Compound; Symmetry; System; Theory; Remark; Result
monoclinic HfO2; P21/c; interstitial H next to interstitial O, charge -1; r²SCAN; -; "Bader effective charge of an individual O atom at a distance of 2.7 Å from the defect center -1.28 e; Bader effective charge of an individual O atom at a distance of 2.8 Å from the defect center -1.29 e; q_Bader(Hf) averaged over 2 atoms 2.9 Å from the defect center 2.63 e; Bader effective charge of an individual O atom at a distance of 2.9 Å from the defect center -1.36 e; Bader effective charge of an individual Hf atom at a distance of 3.1 Å from the defect center 2.62 e; Bader effective charge of an individual O atom at a distance of 4.4 Å from the defect center -1.35 e"
bare W(110) surface; -; inhibitor layer of benzenethiol (bound by PhSH → C6H5* + S* + ½ H2), A = 1.48 nm² per cell; r²SCAN+rVV10; "this method missed its lab check on layers' densities and losses; the first product reacted further; this form may be reached only by further steps"; "differential adsorption reaction energy per molecule, 0 → 0.7 molecules/nm² (negative = exothermic) -5.91 eV; differential adsorption reaction energy per molecule, 0.7 → 1.3 molecules/nm² (negative = exothermic) -6.06 eV; differential adsorption reaction energy per molecule, 1.3 → 2 molecules/nm² (negative = exothermic) -4.98 eV; differential adsorption reaction energy per molecule, 2 → 2.7 molecules/nm² (negative = exothermic) -2.78 eV"
amorphous SiO2 surface with an OH density of 4.1 nm⁻²; -; "reaction CH3O3S* + H* → MeSO3H at a full inhibitor layer of methanesulfonic acid (bound by MeSO3H + OH* → CH3SO3* + H2O; 3.4 per nm²), A = 1.45 nm² per cell"; rev-vdW-DF2//r²SCAN+rVV10; "r2SCAN+rVV10 missed its lab check on layers' densities and losses; one patch of a glass that a learned potential made; the slab has a lower form"; E_rxn, separated final state 1.83 eV
*RuCl2(CO)3 + *AlCl3 → *RuCl(CO)3 + *AlCl4 on Al-terminated RuAl(100); -; -; r²SCAN+rVV10//rev-vdW-DF2; this method puts whole depositions too far uphill; reaction energy relative to isolated adsorbed species, without coadsorbate interactions -0.82 eV
Ru_5 cluster on the clean W-terminated WC(0001) surface; -; lowest-lying isomer found, unreacted with the support; GGA-PBEsol; "the same calculation in r2SCAN+rVV10 missed its lab check; a larger cell may hold a lower, longer shape"; detachment energy of one atom to an isolated adatom 0.80 eV
product complex of the gas-phase reaction Al(CH3CH(CH3)O)(CH3)2 + Si(OCH3)(OSiH3)3 → Al(CH3CH(CH3)O)(CH3O)(CH3) + Si(CH3)(OSiH3)3; -; "singlet; second reactant: a molecular model of a methoxy group; surface modeled: silica"; r²SCAN-D4//ωB97X-D3(BJ); not checked against measurements; relative enthalpy at 298 K (vs. separated reactants) -131.8 kJ mol⁻¹
amorphous Si3N4 with 4.3 NH2 and 4.3 NH per nm²; -; "reaction N-H* + HfCl4 → N-HfCl3* + HCl at a full inhibitor layer of methanesulfonic acid (bound by MeSO3H + NH2* → CH3SO3* + NH3; 3.4 per nm²), less one molecule per cell,, 1.16 nm² cell, gas at 10 Pa"; transition-state theory on optB88-vdW//r²SCAN+rVV10; "not checked against measurements; its edge-sharing tetrahedra may be unusually reactive; one patch of a glass that a learned potential made; the slab has a lower form; with estimated vibrations"; "−kB d ln k_des/d(1/T) of the gaseous product at 250 °C 0.42 eV; log10 k in s⁻¹ for the product desorption step at 250 °C 11.7"
HfZrO4; Cmmm; Er on Hf's site; HSE; -; "shortest Er–O bond length, q = +1 2.10 Å; Er off-site displacement, q = +1 0.40 Å; shortest Er–O bond length, q = 0 2.16 Å; Er off-site displacement, q = 0 0.14 Å; shortest Er–O bond length, q = -1 2.21 Å; Er off-site displacement, q = -1 0.01 Å"
amorphous-phase Ga2O3; -; "Ga atom (bonded to 4 O; 3.13 Å from the defect) at an O vacancy (charge 0; the missing O was bonded to 3 Ga; nearest metals Ga at 1.1 Å, Ga at 1.7 Å, Ga at 2.6 Å, Ga at 3.1 Å and Ga at 3.5 Å)"; HSE06 on r²SCAN geometries; "such values missed their lab check; a learned potential made the glass"; C_Q (e²qQ/h) of ⁷¹Ga -13.2 MHz
amorphous mixed oxide of indium, gallium and zinc in the atomic proportions 5:1:3; -; "O atom (bonded to 2 In, 1 Ga and 1 Zn; 2.57 Å from the defect) at an O vacancy holding one H (charge -1; as H on metal; the missing O was bonded to 1 Ga and 2 Zn; nearest metals In at 1.6 Å, In at 1.8 Å, Zn at 1.9 Å, Zn at 3.5 Å and In at 3.6 Å)"; HSE06 on r²SCAN geometries; "such values missed their lab check; a learned potential made the glass; it may ionize in a larger cell; metals trap two of the electrons, and in HSE06 such forms are almost never as stable as charge +1"; ¹⁷O C_Q 2.35 MHz
Ti–Se pair (neutral atoms, isolated); -; lowest-energy electronic solution found, vs. two non-interacting atoms; scalar-relativistic LDA; not checked against measurements; "interaction energy ΔE_int at 1.2 Å 43.16 eV; interaction energy ΔE_int at 1.3 Å 26.95 eV; interaction energy ΔE_int at 1.4 Å 15.67 eV; interaction energy ΔE_int at 1.5 Å 7.758 eV; interaction energy ΔE_int at 1.6 Å 2.530 eV; interaction energy ΔE_int at 1.8 Å -3.223 eV"
aqueous-phase [Co(C3H10N2)(H2O)4]2+; -; "octahedral, quartet, ligand bound by 2 amine N; ligand, in any protonation state: 1,3-diaminopropane"; ωB97M-V/SMD//B3LYP-D4 with 12 explicit outer waters; -; Σq_IAO(outer H2O) 0.41 e
reaction 1/2 [Cu(Me-amd)]2(g) + [AlI3]2(g) + 5/2 H2(g) → CuAl2(s) + CH3CHNCH3(g) + HCN(g) + 6 HI(g); -; Me-amd: N,N'-dimethylacetamidinate; ωB97M-V with measured sublimation enthalpies and rev-vdW-DF2's formation energy of the solid; this method missed its lab check; ΔH_298K for the reaction 7.26 eV
Si; -; Zr_{i} defect, q = 0, S = 1, approx. C3v; r²SCAN on HSE06 geometries; "the ground state is unsure; not fully relaxed"; "total net spin on silicon atoms 1.47 electrons; total net spin on zirconium atoms 0.53 electrons"
SiHN(CH3)2/CoSi(100) with mixed Co/Si termination; -; -; rev-vdW-DF2; -; "q_Bader(ads) -0.03 e; Δφ on adsorption at 1.17 nm² per adsorbate -0.77 eV; highest harmonic wavenumber of the adsorbate 3025 cm-1"
parallel-stacked bilayer InSe halfway between the AbbA BccB and AbbA CaaC stackings; -; 8 GPa out-of-plane compression, bottom-to-top site notation, anions capitalized; rev-vdW-DF2; "not checked against measurements; sensitive to the choice of valence shells"; "energy (enthalpy) relative to AbbA BccB stacking 115.84 meV per unit cell; vdW gap d_vdW (atomic plane to atomic plane) 2.482 Å"
gaseous CHCl=CHCl; -; name: (Z)-1,2-dichloroethylene; r²SCAN-D4//ωB97X-D3(BJ); not checked against measurements; "adiabatic EA (large bond elongation in the anion) 0.32 eV; VDE (pronounced bond lengthening in the anion) 2.72 eV"
SiH(CH3)3 adsorbed on Ru(0001); -; -; rev-vdW-DF2; -; "ΔE_ZPE,ads -0.02 eV; q_Bader(ads) 0.01 e; Δφ on adsorption at 1.02 nm² per adsorbate -0.47 eV; highest harmonic wavenumber of the adsorbate 3041 cm-1"
oxygen vacancy near the a-Al2O3/a-InGaZnO4 interface; -; site in the amorphous Al2O3 film, 2.0 Å off interface 1, bonds to 2 aluminum and 1 indium; HSE; "one site in one model; a lower structure may be missing; this method missed its lab check"; U_eff = E(q+1) + E(q−1) − 2E(q) at q = +1 -1.10 eV
gaseous GeCl2I; -; name: dichloroiodogermyl radical; PBE0-D3(BJ)//ωB97X-D3(BJ); not checked against measurements; "IE_v 9.05 eV; adiabatic ionization energy 8.17 eV; adiabatic electron affinity (EA_a) 3.72 eV"
gas-phase dissociative electron attachment e⁻ + Hf(NMe2)3 → Hf(NMe2)2 + NMe2⁻; -; -; PBE0-D3(BJ)//ωB97X-D3(BJ); not checked against measurements; thermochemical threshold at 0 K 3.35 eV
Mn at the Σ9 (221)[1-10] symmetric tilt grain boundary in fcc Cu; -; substituting for Cu, 1.3 solute atoms per nm²; r²SCAN + Landauer transport; "this method missed its lab check on pure metals' clean boundaries; the functionals differ widely on the added resistance; what a magnetic solute adds depends strongly on the functional; may not be converged"; "ΔRA relative to the clean boundary 0.014 fΩ m²; RA 0.264 fΩ m²; mean probability of electron backscattering at the interface 23.1 %; area-normalised Landauer conductance, G/A 0.8764 ×10¹⁵ S/m²"
O vacancy in a TiN(111)/orthorhombic Hf0.5Zr0.5O2/TiN(111) stack with 5.6 extra O atoms per nm²; -; host: orthorhombic Hf0.5Zr0.5O2, site coordination: 2 Hf + 2 Zr, distance from electrode surface plane: 8.9 Å at interface 1, density: 6.3×10¹³ cm⁻²; r²SCAN; "one site in one model; not checked against measurements"; "formation energy with the electron reservoir at the electrode Fermi level and O2 molecules as the atomic reservoir 6.36 eV; gettering energy of this site's O into interior interstitial sites of the electrode (negative = favorable) 7.49 eV; ΔE(O at this site + existing V_N in electrode → O on the N site), negative if downhill 1.43 eV; reaction energy for moving this site's oxygen atom to the nearer interface (negative = exothermic) 1.74 eV"
the gas-phase dissociation GaF3(C2H4)⁺ (in loosely held pieces) → GaF2(C2H4)⁺ + F; -; -; ωB97M-V//ωB97X-D3(BJ); not checked against measurements; 0 K dissociation energy 2.42 eV
aqueous cleavage of the Ge-Ge bond of Ge(GeH3)(OH)2-GeH3 (a cluster model of germanium) by F⁻ with NH4⁺; -; 3 more explicit waters, c(etchant) = 1 mol/L, etchant preassembled, direct reaction with no adduct, alternative to the lowest route found; PBE0-D3(BJ)/SMD//B3LYP-D4; "this method missed its lab check; ωB97M-V's barriers for Ge and SiGe are far above those from measured etch rates"; largest free energy barrier at 25 °C measured from the reactants or any preceding minimum 115.9 kJ mol⁻¹
gas-phase dissociative electron attachment e⁻ + tmeda → (CH3)2NCH2CH2N(CH2)CH3 + H⁻; -; parent molecule: tetramethylethylenediamine; ωB97M-V//ωB97X-D3(BJ); not checked against measurements; thermochemical threshold at 0 K 3.08 eV
Ta; Im-3m; Sb replacing Ta at the coherent twin interface with (112) twin plane, with an in-plane translation away from the ideal structure; r²SCAN; "not checked against measurements; the reference site may not be converged"; E_seg at the site nearest the fault plane, negative for binding -0.100 eV
the reaction ScCp3* → Sc(cyclo[CCHCHCHCH])Cp2* + H* on Al/Sc-terminated Al3Sc(111); -; -; harmonic transition-state theory on RPBE//rev-vdW-DF2; "the surface itself rearranges; a lower path, on which other bonds change too, may exist"; log10 of the reverse rate constant in s⁻¹ at 300 °C, per site at unit coverages 3.5
gas-phase protolysis Al(CH3CH(CH3)O)(CH3)2 + N2H4 → Al(NH2NH)(CH3)2 + CH3CH(CH3)OH; -; -; collision-limit rate theory on PW6B95-D3(BJ)//ωB97X-D3(BJ); "the same calculation in ωB97M-V missed its lab check on rates; no saddle was found, and the real rate may be far lower"; "log10 rate constant (upper bound, cm3 molecule-1 s-1, 100 °C, high-P limit) -15.6; log10 rate constant (upper bound, cm3 molecule-1 s-1, 200 °C, high-P limit) -14.1; log10 rate constant (upper bound, cm3 molecule-1 s-1, 300 °C, high-P limit) -13.1; log10 rate constant (upper bound, cm3 molecule-1 s-1, 400 °C, high-P limit) -12.4"
Pt_2 cluster on monolayer MoS2; -; without surface reaction; HSE06+D3(BJ)//r²SCAN+rVV10; the same calculation in r2SCAN+rVV10 missed its lab check; energy of the heaped or upright form less the flat-lying form 1.10 eV
decomposition of adsorbed TaCl4 to adsorbed TaCl3 and adsorbed Cl on the nitrogen-terminated (10-11) face of ε-TaN; -; -; rev-vdW-DF2; this method missed its lab check; barrier height from the adsorbed reactant to the transition state 0.19 eV
amorphous ternary oxide containing indium and zinc in a mole ratio of 1 to 3; -; O atom (bonded to 2 In and 2 Zn at 1.98 to 2.30 Å), defect-free, melt-quenched sample 3; r²SCAN with semicore states; "such values missed their lab check; a learned potential made the glass"; ¹⁷O C_Q -2.73 MHz